Calculations on monoclinic La3ScSb4 (P2/c, No. 13) with r2SCAN+rVV10 yield a N_5d(E_F) of La in states/(eV·La atom) of 0.10, a N_4f(E_F) of La in states/(eV·La atom) of 0.022, a N_3d(E_F) of Sc in states/(eV·Sc atom) of 0.073, a N_5s(E_F) of Sb in states/(eV·Sb atom) of 0.00 and a N_5p(E_F) of Sb in states/(eV·Sb atom) of 0.070.